With HSE06, we obtain for a monovacancy complexed with fluorine at an interstitial site in silicon-I (charge 0, spin 1/2, about Cs symmetry, nucleus: Si with 4 Si at 2.36 Å, 5.85 Å from the atom with the most spin, mean of 2 alike) (remark: the isotropic part lacks core polarization) a ²⁹Si isotropic hyperfine coupling constant of -16.7 MHz and an anisotropic ²⁹Si hyperfine constant b (A∥ = a + 2b) of -2.10 MHz.